First-principles data

Task: estimate the rev-vdW-DF2 result for Mo(N(CH3)2)3 adsorbed on Si-terminated tetragonal MoSi2(112) precovered with 15.7 Si per nm² (1.65 nm² surface supercell) (remark: this method missed its lab check on clean surfaces; the surface itself rearranges; an adsorbed state may be short-lived; the search may have missed a lower arrangement of the layer; the layer is metastable).
Answer: formation energy referenced to solid Mo and gas-phase CH$_4$, NH$_3$ and H$_2$ 4.55 eV and adsorption energy penalty vs. the clean surface (positive = weaker binding) 1.54 eV